DFT results

Compound  Case  Functional  Remark  ¹⁷O NMR quadrupolar coupling parameter C_Q [MHz]  Quadrupole asymmetry parameter η
low-density amorphous InGaZnO4 (5.53 g/cm³)  O atom (bonded to 4 In; 3.52 Å from the defect) at interstitial H (charge -1; as a hydroxyl; nearest metals Ga at 2.4 Å, In at 2.6 Å, In at 2.7 Å, Ga at 2.7 Å and Ga at 2.9 Å)  r2SCAN meta-GGA  such values missed their lab check; a learned potential made the glass; metals trap two of the electrons, and in HSE06 such forms are almost never as stable as charge +1  -2.31  0.48